First-principles data

Q: What does MACE-MPA-0 (machine-learned potential) give for the (111) surface of fcc Ni (10.2-Å-thick slab)?
A: The surface energy is 2.61 J/m2.
In the lab, Ni (Fm-3m) shows a mean surface energy of 1.81 J/m² (solid at melting point).

Q: What does DFT (PBE) give for the (10-10) surface of zirconium niobium nitride (Zr2NbN3) (#164) (11.1-Å-thick slab)?
A: The surface energy is 2.26 J/m2.

Task: estimate the SevenNet-l3i5 (machine-learned potential) result for the (010) surface of GeSnO4 (#65) (10.0-Å-thick slab).
Answer: surface energy 1.00 J/m2

Task: estimate the r²SCAN+D3(BJ) result for the (111) surface of antifluorite Be2B (10.6-Å-thick slab) (remark: doubtful: it includes the strain energy of another functional's geometry).
Answer: surface energy 2.18 J/m2

Q: What does PW91 give for the (110) surface of Al2PAs (#31) (10.2-Å-thick slab) (remark: doubtful: it includes the strain energy of another functional's geometry)?
A: The surface energy is 0.71 J/m2.

Q: What does DFT-LDA give for the (110) surface of hafnium titanium nitride (HfTiN2) (#123) (4.3-Å-thick slab)?
A: The surface energy is 1.78 J/m2.

Q: What does SevenNet-l3i5 (machine-learned potential) give for the (010) surface of Ca4CTeI2 (#12) (10.4-Å-thick slab)?
A: The surface energy is 0.37 J/m2.

Task: estimate the DFT (PBE) result for the (10-10) surface of niobium carbide (Nb2C) (#164) (5.4-Å-thick slab).
Answer: surface energy 3.01 J/m2

Q: What does DFT (PBEsol) give for the (010) surface of Hg2ZnTe3 (Imm2) (20.6 Å film) (remark: doubtful: it includes the strain energy of another functional's geometry)?
A: The surface energy is 0.19 J/m2.

Q: What does SevenNet-0 (machine-learned potential) give for the (110) surface of Co3NiB2 (Fmm2) (3.6 Å film)?
A: The surface energy is 2.10 J/m2.

Q: What does DFT (PBE) give for the (100) surface of molybdenum tungsten silicide (MoWSi4) (#129) (4.8-Å-thick slab)?
A: The surface energy is 2.59 J/m2.

Task: estimate the MACE-MPA-0 (machine-learned potential) result for the (110) surface of CuAu-type MgIn (11.6-Å-thick slab).
Answer: surface energy 0.51 J/m2

Q: What does PET-OMAD-S (machine-learned potential) give for the (110) surface of IrInBi (F-43m) (11.4 Å film)?
A: The surface energy is 0.83 J/m2.

Q: What does DFT (PBE) give for the (11-20) surface of Pb3Sn2S2Se3 (#166) (4.3-Å-thick slab)?
A: The surface energy is 0.14 J/m2.

Q: What does DFT (PBE) give for the (001) surface of Mg2ZnO3 (Immm) (4.5 Å film)?
A: The surface energy is 2.16 J/m2.

Task: estimate the MACE-MPA-0+D3(BJ) (machine-learned potential) result for the (001) surface of baddeleyite-type TiO2 (#14) (10.0-Å-thick slab) (remark: doubtful: the cells may differ in a second way, such as a distortion that only some of them made, so their differences needn't come from the stated change).
Answer: surface energy 0.97 J/m2
When TiO2 (rutile, P42/mnm) is measured, the mean surface energy is 2.2 J/m² (anhydrous surface).

Task: estimate the revTPSS result for the (11-20) surface of Pb2SnSe3 (P-3m1) (4.3 Å film) (remark: doubtful: it includes the strain energy of another functional's geometry).
Answer: surface energy 0.22 J/m2

Task: estimate the WC result for the (11-20) surface of wurtzite AlSb (#186) (6.5-Å-thick slab) (remark: doubtful: it includes the strain energy of another functional's geometry).
Answer: surface energy 0.62 J/m2

Q: What does PBE+D3 give for the (11-20) surface of Ga2AlP2As (#156) (7.8-Å-thick slab) (remark: doubtful: it includes the strain energy of another functional's geometry)?
A: The surface energy is 0.93 J/m2.

Task: estimate the PW91 result for the (11-20) surface of α-NaFeO2-type SrHfN2 (8.2-Å-thick slab) (remark: doubtful: it includes the strain energy of another functional's geometry).
Answer: surface energy 1.67 J/m2

Q: What does PET-MAD-S 1.6 (machine-learned potential) give for the (001) surface of zinc carbide (Zn2C) (#136) (8.2-Å-thick slab)?
A: The surface energy is 1.58 J/m2.

Task: estimate the r2SCAN meta-GGA result for the (001) surface of C49 ZrSi2 (9.1-Å-thick slab) (remark: doubtful: it includes the strain energy of another functional's geometry).
Answer: surface energy 1.57 J/m2

Q: What does DFT (PBEsol) give for the (110) surface of γ-CuI (F-43m) (18.9 Å film)?
A: The surface energy is 0.16 J/m2.

Q: What does DFT (PBE) give for the (111) surface of NiSi2 (Fm-3m) (15.6 Å film)?
A: The surface energy is 1.04 J/m2.